Calculated properties

Crystal; Symmetry; System; Functional; Remark; Result; lab value
ordered SnS1.5Se0.5; R-3m, no. 166; Sb dopant on a Sn site (SbSn) (next to 6 S), 6.25% Sb; PBE+D3; doubtful; calculated widest gap near the Fermi level 0.463 eV; -
Cu2InAlO4; P-3m1, no. 164; Zn dopant on an Al site (ZnAl), 1 in 4; DFT-LDA; -; "calculated widest gap near the Fermi level 0.670 eV; calculated gap between filled and empty levels 0.000 eV"; -
InGaAl4N6; Cm; neutral Al vacancy (site 4 of 4), 36-atom cell; revTPSS; -; "calculated widest gap near the Fermi level 1.308 eV; calculated gap between filled and empty levels 0.000 eV"; -
rutile MgF2; P42/mnm; neutral F vacancy, under -2.4% of biaxial strain in the (001) plane, 24-atom cell; DFT (PBEsol); -; "calculated widest gap near the Fermi level 4.801 eV; calculated gap between filled and empty levels 0.603 eV"; undoped MgF2 (P42/mnm): band gap 12.0 eV
ordered ZnS0.5Te0.5; R3m, no. 160; neutral S self-interstitial (S(i)), 28-atom cell; DFT (PBE); -; "calculated widest gap near the Fermi level 0.733 eV; calculated gap between filled and empty levels 0.733 eV"; undoped ZnS0.5Te0.5 (alloy): band gap 2.36 eV
tetragonal bismuth oxyiodide; -; Ti dopant on a Bi site (TiBi), 1 in 8; PBE+D3(BJ); -; "calculated widest gap near the Fermi level 1.540 eV; calculated gap between filled and empty levels 0.016 eV"; undoped BiOI (tetragonal, P4/nmm): band gap 1.7 eV
ordered Cd0.5Zn0.5S; P3m1, no. 156; neutral Li interstitial (Li(i)), 36-atom cell; DFT-LDA; -; "calculated widest gap near the Fermi level 1.314 eV; calculated gap between filled and empty levels 0.000 eV"; -
LuScTa2O8; C2, no. 5; neutral Ta vacancy defect (VTa) (site 1 of 2), 24-atom cell; HSEsol; -; "calculated widest gap near the Fermi level 2.852 eV; calculated gap between filled and empty levels 0.231 eV; net spin moment of the cell 5 μB; largest spin moment on one atom 1.140 μB"; -